Formula & System & Method & Remark & Result \\
\hline
a bilayer of GaSe-type GaInSe2 (Se-Ga-In-Se from the bottom) midway between AbbA BaaB and AbbA CbbC stacking & sites lettered from the bottom, anions in capitals & LDA & not checked against measurements & ΔE w.r.t. AbbA BaaB stacking 15.52 meV per unit cell; interlayer spacing d (between the facing atomic planes) 3.129 angstrom; electrostatic potential offset between vacuum plateaus (top minus bottom) -442.1 mV \\
bilayer of GaSe-type GaInTe2 (Te-Ga-In-Te from the bottom) on GaSe-type GaInTe2 (Te-In-Ga-Te from the bottom) in AbbA AccA stacking & sites lettered from the bottom, anions in capitals & r2SCAN+rVV10 & not checked against measurements & ΔE w.r.t. AbbA BaaB stacking 90.57 meV per unit cell; interlayer spacing d (between the facing atomic planes) 4.341 angstrom \\
a bilayer of GaSe-type Ga2SSe (Se-Ga-Ga-S from the bottom) on GaS with its upper layer shifted 1/6 of the cell's long diagonal from AbbA AccA stacking & sites lettered from the bottom, anions in capitals, strained to a common lattice, AbbA BaaB is at 1/3 & r2SCAN+rVV10 & not checked against measurements & ΔE w.r.t. AbbA BaaB stacking 38.18 meV per unit cell; interlayer spacing d (between the facing atomic planes) 3.613 angstrom; electrostatic potential offset between vacuum plateaus (top minus bottom) -224.0 mV \\
bilayer of GaSe-type In2SeTe (Te-In-In-Se from the bottom) on GaSe-type In2SeTe (Se-In-In-Te from the bottom) midway between AbbA BaaB and AbbA CbbC stacking & sites lettered from the bottom, anions in capitals & optB86b-vdW & not checked against measurements; sensitive to the choice of valence shells & ΔE w.r.t. AbbA BaaB stacking 23.66 meV per unit cell; interlayer spacing d (between the facing atomic planes) 3.435 angstrom \\